Simulation summary

[optB88-vdW] MgZn3Te4, (11-20) film, about 11 Å thick, with Se for the outermost Te: IP = 5.52 eV